## Sr4SiGe3F4 (space group Pm, no. 6)
DFT-PBEsol results
harmonic mean of the directional hole effective masses: 1.014 m_0
SrGeF–SrSiF mixing energy (R-3m endmembers as reference): 2.684 meV atom⁻¹

## Ca2CdAsBi (space group Cmc2_1, no. 36)
DFT (LDA) results
remark: doubtful: the gap is so narrow that the bands may be inverted
harmonic mean of the directional hole effective masses: 0.182 m_0